First-principles data

* C7H3F2N (P2_1/m, no. 11), 1.5 GPa: GW (G0W0@PBEsol) calculated smallest direct gap 5.812 eV
* Bi1 Ga1 Nb2 Rh2 (I-42d, no. 122): HSE12s elastic constant C13 131.7 GPa, elastic constant C33 252.7 GPa, elastic constant C44 76.07 GPa, Poisson's ratio (Hill average) 0.322, longitudinal speed of sound in a polycrystal 5.198 km/s, transverse speed of sound in a polycrystal 2.662 km/s